TiSi2 (titanium silicide) (Cmcm), V_Ti–Cl complex, Cl next to 8 Si by PBEsol on rescaled r2SCAN geometries (remark: not checked against measurements) → interstitial Cl–vacancy binding energy without zero-point correction (positive = attractive) 3.05 eV, vacancy trap binding energy for the chlorine interstitial (attraction positive, r2SCAN ZPVE included) 3.09 eV